## In4Ga2P5As in P3m1, uniaxial strain ∥ [1-100]: +3%
HSE06 results
volume: 24.6 Å³/atom

## TiZr2Se3Te3 in P3m1
rev-vdW-DF2 results
volume: 26.0 Å³/atom

## C2H10N2Se5 in P21212
r2SCAN+D3(BJ) results
volume: 14.7 Å³/atom

## Ga5AlAs4Sb2 in P3m1, -1.2% equibiaxial strain in (0001)
PBEsol results
volume: 24.2 Å³/atom

## CoPd2PtS6 in R-3
r2SCAN results
volume: 17.2 Å³/atom

## InGa3PNSb2 in Pmm2
PBEsol results
volume: 22.4 Å³/atom

## CoPd7Si2 in I4/mmm
MACE-MPA-0 (machine-learned potential) results
volume: 15.2 Å³/atom

## Hf2FeCu3Al2 in P3m1
r2SCAN results
volume: 14.8 Å³/atom